Calculated properties

free-standing 1H-WSe2 monolayer with one top-face Se monovacancy and a single S atom on the sheet, landing position, incidence from above
functional: r2SCAN+rVV10
harmonic wavenumber ν̃ of the highest-frequency guest mode (rigid membrane): 366 cm⁻¹
2nd highest harmonic normal-mode frequency of the guest with all host atoms fixed: 331 cm⁻¹
3rd highest harmonic wavenumber of the guest with the sheet frozen: 326 cm⁻¹

one P atom on unsupported pristine monolayer MoS2 in the 1H phase, TS geometry for crossing the membrane
functional: r2SCAN+rVV10
harmonic wavenumber ν̃ of the highest-frequency guest mode (rigid membrane): 557 cm⁻¹
2nd highest harmonic normal-mode frequency of the guest with all host atoms fixed: 536 cm⁻¹
3rd highest harmonic wavenumber of the guest with the sheet frozen: 109 cm⁻¹

one C atom on free-standing monolayer 1H-MoS2 with one S vacancy in the upper face, at the transition state for passing through
functional: r2SCAN+rVV10
remark: bonds of the sheet break open; new bonds form within the sheet
harmonic wavenumber ν̃ of the highest-frequency guest mode (rigid membrane): 805 cm⁻¹
2nd highest harmonic normal-mode frequency of the guest with all host atoms fixed: 598 cm⁻¹
3rd highest harmonic wavenumber of the guest with the sheet frozen: 394 cm⁻¹

one P atom on unsupported pristine monolayer WSe2 in the 1H phase, TS geometry for crossing the membrane
functional: r2SCAN+rVV10
remark: bonds of the sheet break open
harmonic wavenumber ν̃ of the highest-frequency guest mode (rigid membrane): 558 cm⁻¹
2nd highest harmonic normal-mode frequency of the guest with all host atoms fixed: 441 cm⁻¹
3rd highest harmonic wavenumber of the guest with the sheet frozen: 218 cm⁻¹

one HCl molecule on a suspended h-BN monolayer with an H-passivated 13-atom hole (three rings sharing one B), one H on each of its 9 rim atoms, TS geometry for crossing the membrane
functional: r2SCAN+rVV10
remark: within the noise
3rd highest harmonic wavenumber of the guest with the sheet frozen: 99 cm⁻¹
harmonic frequency of the guest's 4th highest mode (frozen sheet): 42 cm⁻¹
harmonic frequency of the guest's 5th highest mode (frozen sheet): 33 cm⁻¹

one Se atom on free-standing graphene with a four-atom hole (one C and its three neighbours), where the atom lands
functional: r2SCAN+rVV10
harmonic wavenumber ν̃ of the highest-frequency guest mode (rigid membrane): 311 cm⁻¹
2nd highest harmonic normal-mode frequency of the guest with all host atoms fixed: 295 cm⁻¹
3rd highest harmonic wavenumber of the guest with the sheet frozen: 110 cm⁻¹

one Ar atom on free-standing monolayer 1H-WS2 with a vacancy of one W and three of its S neighbours (cut from the upper face), TS geometry for crossing the membrane
functional: r2SCAN+rVV10
remark: the defect has reconstructed, with an atom moved to another site
harmonic wavenumber ν̃ of the highest-frequency guest mode (rigid membrane): 248 cm⁻¹
2nd highest harmonic normal-mode frequency of the guest with all host atoms fixed: 185 cm⁻¹